Computed values

Within revTPSS, Ta2NbCN2 (Cm) (remark: doubtful: it includes the strain energy of another functional's geometry) is found to have a formation energy from the elements of -0.94 eV atom⁻¹.

Within PBEsol, Ti3WC4 (I4/mmm, tetragonal) is found to have a formation energy from the elements of -0.78 eV atom⁻¹.